Simulation summary

- hydroxylated monoclinic HfO2(-111), with 2.3 terminal OH and 2.3 bridging OH per nm², butanethiol adsorbed, 1.31 nm² cell: HSE06-D3(BJ)//r²SCAN+rVV10 (remark: not checked against measurements) adsorption energy for molecular (undissociated) adsorption, negative if favorable -1.35 eV
- W (110), bare, Mo(CO)6 adsorbed on a full inhibitor layer of (dimethylamino)dimethyl(octyl)silane (bound by SiMe2(nOct)(NMe2) → SiC11H26N* + CH3*; 1.3 per nm²), cell footprint 1.48 nm²: optB88-vdW//r²SCAN+rVV10 (remark: not checked against measurements; it binds more strongly between the inhibitors) adsorption energy for molecular (undissociated) adsorption, negative if favorable -0.84 eV